Calculated properties

| compound | symmetry | case | theory | remark | quadrupole coupling eQVzz/h of ²⁷Al [MHz] | net spin on the atom (in its Voronoi cell) [electrons] |
|---|---|---|---|---|---|---|
| wurtzite aluminum nitride | No. 186 | germanium-boron pair (Ge_Al–B_Al), charge 0, spin 1/2, about C1 symmetry, nucleus: Al with 4 N at 1.88 to 1.90 Å, 6.12 Å from the atom with the most spin | DD-PBE0 on HSE06 geometries | this charge is never the stable one | 2.18 | 0.012 |
| sapphire (aluminum oxide) | - | zirconium-yttrium pair (Zr_Al–Y_Al), charge -1, spin 1, about C1 symmetry, nucleus: Al with 6 O at 1.84 to 2.02 Å, 3.55 Å from the atom with the most spin | PBEsol on HSE06 geometries | - | -7.17 | 0.005 |